ScInO3 (space group R3c, no. 161)
functional: HSE06 hybrid DFT
computed minimum direct band gap: 4.49 eV
mass density: 5.67 g/cc
formation energy with respect to competing phases: 49 meV atom⁻¹